Simulation summary

compound; symmetry; functional; remark; formation enthalpy [eV atom⁻¹]; observed
bismuth(III) telluride; R-3m; optB88-vdW; doubtful: it includes the strain energy of another functional's geometry; -0.2; formation enthalpy -0.1622 eV/atom (298 K)
ordered Sc0.5Ga0.5N; P3m1; GGA-PBEsol; -; -1.1; -
ordered Ta0.5Nb0.5P; Cm; GGA-PBE; doubtful: it includes the strain energy of another functional's geometry; -1.0; -
VTiNb2O8; Cm; GGA-PBEsol; -; -2.8; -
ordered Ta0.25Nb0.75Co2; R3m; GGA-PBE; doubtful: it includes the strain energy of another functional's geometry; -0.2; -
ordered In0.8Ga0.2Te; R-3m; r²SCAN; doubtful: it includes the strain energy of another functional's geometry; -0.3; -
ordered Hf0.5Ti0.5N; C2/m; PET-OMAD-S (machine-learned potential); -; -1.9; -
cinnabar cadmium telluride; P3121; MACE-MPA-0 (machine-learned potential); -; -0.4; CdTe (zincblende, F-43m): formation enthalpy -100.8 kJ/mol (300 K)